- adsorbate-free W (110) facet, C atom (bonded to 3 C, and to W of the surface) of intact adsorbed (2,4-dimethylpentadienyl)(ethylcyclopentadienyl)ruthenium, coverage 0.88 per nm²: r2SCAN+rVV10 (remark: partly dissociated, with a bond stretched by over 18%) shortest bond length C-C 1.51 Å, longest bond length C-C 1.52 Å, bond length C-W (to the surface) 2.22 Å, height above the adsorbate-free surface's top heavy atom 2.2 Å
- Si0.5Ge0.5(100), with OH on each dimer's Si and H on its Ge, on alternate sides of the row, C atom (in C4F6; bonded to 2 C and F) of reacted hexafluorobutadiene (inserted into a surface Ge-Si bond), coverage 0.82 per nm²: r2SCAN+rVV10 (remark: one random arrangement of the alloy; other products may be lower) shortest bond length C-C 1.33 Å, longest bond length C-C 1.49 Å, bond length C-F 1.36 Å, height above the adsorbate-free surface's top heavy atom 1.4 Å
- bare, unpassivated (110) NiAl, C atom (in a molecule with no bond to the surface; bonded to 3 C and Pt) of intact adsorbed Pt(MeCp)Me3, coverage 1.08 per nm²: r2SCAN+rVV10 shortest bond length C-C 1.42 Å, longest bond length C-C 1.49 Å, bond length C-Pt 2.36 Å, height above the adsorbate-free surface's top heavy atom 3.4 Å